We ran HSE06 on r2SCAN geometries on a Ga atom (bonded to 5 O; 3.51 Å from the defect) at an O vacancy holding one H (charge -1; as H on metal; the missing O was bonded to 1 In and 3 Zn; nearest metals In at 1.6 Å, In at 1.8 Å, Zn at 2.0 Å, Zn at 3.6 Å and In at 3.9 Å) in a-InGaZnO4 (cooling rate 270 K/ps) (remark: such values missed their lab check; a learned potential made the glass; metals trap two of the electrons, and in HSE06 such forms are almost never as stable as charge +1; includes a lasting rearrangement of the glass) and found that its quadrupole coupling C_Q of ⁷¹Ga is -18.0 MHz.
When an interstitial H atom neighboring an interstitial O atom in zinc-blende SiGe (alloy with ordered site occupancies, energetically preferred defect structure taken separately for each charge) is calculated with DD-r2SCAN (remark: not checked against measurements), the lowest principal value of the elastic dipole (positive if it expands the crystal) (charge +1, Fermi level at the valence band top) is 3.9 eV, the middle principal value of the elastic dipole (positive if it expands the crystal) (charge +1, Fermi level at the valence band top) is 4.9 eV and the highest principal value of the elastic dipole (positive if it expands the crystal) (charge +1, Fermi level at the valence band top) is 18.0 eV.
We ran r2SCAN meta-GGA on an O atom (bonded to 1 In, 1 Ga and 2 Zn; 3.71 Å from the defect) at an O vacancy (charge 0; the missing O was bonded to 2 In and 2 Zn; nearest metals In at 1.6 Å, Zn at 1.8 Å, Zn at 2.1 Å, In at 2.3 Å and Ga at 3.7 Å) in In-Ga-Zn oxide (amorphous, 5:1:6 metal atomic ratio) (remark: such values missed their lab check; a learned potential made the glass) and found that its quadrupole coupling C_Q of ¹⁷O is 3.59 MHz and its field-gradient asymmetry η is 0.37.
We ran PBE0-D3(BJ)//ωB97X-D3(BJ) on the gas-phase dissociative electron attachment e⁻ + Ti(NH3) → Ti⁻ + NH3 (remark: not checked against measurements) and found that its thermochemical threshold energy at 0 K is 0.40 eV.
We ran one-shot HSE06 on r2SCAN+rVV10 orbitals and geometries on a free-standing rock-salt (Fm-3m) MgO(100) slab with 9 cation layers (before adsorption) (remark: not checked against measurements; the k-mesh can miss a band edge) and found that its ionisation energy (mean of both faces) is 6.26 eV, its electron affinity (mean of both faces) is 1.15 eV and its calculated band gap (counting any surface states) is 5.1 eV.
When the O atom (of those within 4 Å) whose 1s level changes most at an O vacancy (charge 0) in In-Ga-Zn oxide (amorphous, 1:2:1 metal atomic ratio) is calculated with HSE06 on r2SCAN geometries (remark: such values missed their lab check; a learned potential made the glass; some sites include a lasting rearrangement of the glass), the size of the quadrupole coupling C_Q of ¹⁷O (mean over 16 sites) is 4.99 MHz, the size of the quadrupole coupling C_Q of ¹⁷O (lowest of 16 sites) is 2.60 MHz, the size of the quadrupole coupling C_Q of ¹⁷O (highest of 16 sites) is 6.46 MHz, the scatter (1σ) of the size of the quadrupole coupling C_Q of ¹⁷O (over 16 sites) is 1.31 MHz, the size of the quadrupole coupling C_Q of ¹⁷O (mean over the 4 sites where it's bonded to 2 Ga and 1 Zn) is 5.75 MHz and the size of the quadrupole coupling C_Q of ¹⁷O (mean over the 4 sites where it's bonded to 1 In, 1 Ga and 1 Zn) is 4.90 MHz.
We ran RPBE//r2SCAN+rVV10 on the etch step (*Si)3Si• + IF5(g) → (*Si)3SiF + IF4(g) (the dangling bond taking F from IF5) on mono-F-terminated Si(111), one F per top-layer Si (1.15 nm² surface cell) (remark: r2SCAN+rVV10 missed its lab check on barriers; semilocal DFT tends to lower or remove radicals' barriers) and found that its activation barrier (from the adsorbed state) is -0.02 eV, its transition-state energy (relative to the separated reactants) is 0.16 eV, its reverse barrier (from the adsorbed products) is 1.53 eV and its overall barrier (largest rise from any state to a later one, desorption included) is 0.18 eV.
When hydrogen interstitial (H_i) in a-In-Ga-Zn-O with In:Ga:Zn = 10:1:1 (model 3 (177 atoms/cell)) is calculated with DD-PBE0 (remark: a learned potential made the glass; the activation energy is too high, to judge by measurements), the long-range migration barrier from the deepest site (charge +1) is 1.36 eV.